DFT results

RPBE//rev-vdW-DF2 predicts that the Ru(0001) surface reaction step RuOF4(s) + SiH3(s) → RuOF3(s) + SiH3F(s), with (s) denoting an adsorbed surface species (remark: only an estimate, as no saddle converged; a reactant or product has no intact minimum) has an ETS − EIS, with the reactants adsorbed separately as the initial state of 0.54 eV. rev-vdW-DF2 gives the conversion of adsorbed CH3CH2C(O)CHCHCCHCH and adsorbed oxygen into adsorbed CH3CH2C(O)CCHCCHCH and adsorbed OH on Mo(110) (remark: this method missed its lab check) an ETS − EIS, with the reactants adsorbed separately as the initial state of 1.39 eV. optB88-vdW//rev-vdW-DF2 predicts that the Rh(111) surface reaction H* + AlF* → HF* + Al* (remark: the same calculation in rev-vdW-DF2 missed its lab check; only an estimate, as no saddle converged; the top lies below the separated reactants or products) has an ETS − EIS, with the reactants adsorbed separately as the initial state of 2.29 eV. optB88-vdW//rev-vdW-DF2 gives the conversion of adsorbed WF2 and adsorbed hydrogen into adsorbed WF and adsorbed HF on W(110) (remark: the same calculation in rev-vdW-DF2 missed its lab check; only an estimate, as no saddle converged) an ETS − EIS, with the reactants adsorbed separately as the initial state of 1.98 eV. r²SCAN+rVV10//rev-vdW-DF2 predicts that the reaction CH2CCH2* + O* → CH2CCH* + OH* on Ir(111) (remark: the same calculation in rev-vdW-DF2 missed its lab check) has an ETS − EIS, with the reactants adsorbed separately as the initial state of 1.50 eV. RPBE//rev-vdW-DF2 predicts that the conversion of H2O* + I* into HI* + OH* on the Si-terminated PtSi(011) slab (bulk cell with b < a < c) has an ETS − EIS, with the reactants adsorbed separately as the initial state of 0.62 eV. rev-vdW-DF2 predicts that the reaction Al(CH3)2BrCl* + ScBr2* → Al(CH3)BrCl* + Sc(CH3)Br2* on Al/Sc-terminated Al3Sc(111) (remark: this method missed its lab check; the saddle is only one stage's, and another may be higher; DFT didn't follow the whole path) has an ETS − EIS, with the reactants adsorbed separately as the initial state of 1.00 eV. rev-vdW-DF2 predicts that cyclo[C(O)CCHCHCHCHCHCH]_ad + O_ad → cyclo[C(O)CCCHCHCHCHCH]_ad + OH_ad on the (111) surface of Cu (remark: this method missed its lab check) has an ETS − EIS, with the reactants adsorbed separately as the initial state of 1.25 eV.